- Ca3Ag3As2P [P-62m]: LDA highest zone-centre vibration of the computed cell 253.6 cm⁻¹, energy of mixing from CaAgAs and CaAgP in the P-62m structure 3.789 meV/atom
- Pb2TeS [P4/mmm]: PBE highest zone-centre vibration of the computed cell 96.85 cm⁻¹